First-principles data

Formula, Space group, Theory, Mean Bader charge (Cu) [e], Mean Bader charge (In) [e], Mean Bader charge (Te) [e]
CuIn2Te4, #12, r2SCAN+rVV10, 0.30, 0.78, -0.46